Q: What does HSE06 give for the (110) surface of Sc4PdIn3 in P4/mmm (slab thickness = 7.0 Å)?
A: The computed energy gap is 0.00 eV.

Task: estimate the rev-vdW-DF2 result for the (110) surface of Ir2Ni in Immm (slab thickness = 13.0 Å).
Answer: computed energy gap 0.00 eV